HSE06 hybrid DFT predicts that O substituting for C (next to 3 Hf and 3 Zr) in Hf2Zr2C3 in P-1 (1 in 12) (remark: doubtful: it includes the strain energy of another functional's geometry) has a substitution energy of -3.27 eV.
r2SCAN meta-GGA predicts that Sb substituting for S (site 2 of 2) in CdHgS2 in Pmc21 (1 in 16) has a substitution energy of 2.27 eV.
HSE06+D3(BJ) gives P substituting for S (site 2 of 3) in V2Pt2S3Se5 in Cm (1 in 6) (remark: doubtful: it includes the strain energy of another functional's geometry) a substitution energy of 1.42 eV.
SevenNet-0 (machine-learned potential) predicts that Cd_{Zn} in As1 In1 Se1 Zn1 in #160 (sublattice concentration 1/7) has a substitution energy of 0.04 eV.
PET-MAD-S 1.6 (machine-learned potential) gives Al_{Si} in Rh4 Si2 Y1 in #136 (sublattice concentration 1/8) a substitution energy of 0.71 eV.
r2SCAN meta-GGA predicts that Zn_{Ir} in rutile-type iridium dioxide (sublattice concentration 1/8) has a substitution energy of -0.74 eV.
DFT (PBEsol) gives Pd_{Cu} (site 3 of 3) in Co1 Cu3 Y4 in #25 (sublattice concentration 1/12) a substitution energy of -1.32 eV.
HSE06 hybrid DFT gives Ni_{Mg} in magnesium orthogermanate in #141 (sublattice concentration 1/8) (remark: doubtful: it includes the strain energy of another functional's geometry) a substitution energy of 2.62 eV.